* Zn2CdMgO4 (space group Amm2), uniaxially strained by +0.8% along [010]: PBEsol distance from Cd to its farthest first-shell neighbor 2.224 Å, mean transverse strain ε_trans -0.235 %
* Mg2Cd2SeTe3 (space group Amm2), +1% uniaxial strain along [001]: PBE distance from Cd to its farthest first-shell neighbor 2.859 Å, mean transverse strain ε_trans -0.382 %
* CdHgZn2Te4 (space group Cm), +1% uniaxial strain along [010]: PBE distance from Cd to its farthest first-shell neighbor 2.849 Å, mean transverse strain ε_trans -0.295 %
* CdZnSnO4 (space group Pmc21): PBE distance from Cd to its farthest first-shell neighbor 2.570 Å